Computed values

At the DFT-r2SCAN level, the (100) surface of Ag2AuVS4 (I-42m) (8.3 Å film) shows a VBM depth below vacuum of 5.89 eV.